DFT (r2SCAN) predicts that ZnPdYSi₂ [I4̄m2, No. 119] has an Y-4d N(E_F) per eV per Y atom of 0.36, a Pd-4d N(E_F) per eV per Pd atom of 0.12, a Zn-3d N(E_F) per eV per Zn atom of 0.009 and a Si-3p N(E_F) per eV per Si atom of 0.17.